We ran r2SCAN on a neutral germanium-on-silicon antisite defect (site 1 of 3) in GeSi3C (R-3m) (simulation box of 40 atoms) and found that its mean radial displacement of the defect's first coordination shell (positive outward) is 0.029 Å and its maximum displacement of a host atom from its unrelaxed position is 0.041 Å. We ran HSE06 on a neutral barium-site vacancy in barium gallate (BaGa2O4) (Ama2) (simulation box of 42 atoms) and found that its mean radial displacement of the defect's first coordination shell (positive outward) is 0.276 Å and its maximum displacement of a host atom from its unrelaxed position is 1.117 Å.